First-principles data

Sn5PbSiO8 in Imm2 by DD-RSH-CAM -> calculated VBM–CBM gap 2.61 eV
ZnRhF$_{6}$ in R$\bar{3}$, No. 148, +0.8% (0001) biaxial strain by SevenNet-0 (machine-learned potential) -> V/N 13.5 Å³/atom